[RPBE against the same structure relaxed again] NiSiY (Pnma), compare: structure: RPBE energy above the lower-energy polymorph in the attempt's report = 2 meV per atom